Simulation summary

Task: estimate the r2SCAN+rVV10 result for Te4As3PI4 (P3m1) (remark: doubtful: it includes the strain energy of another functional's geometry).
Answer: energy relative to the composition-weighted average of TeAsI and TePI in their P3m1 forms -0.9 meV atom⁻¹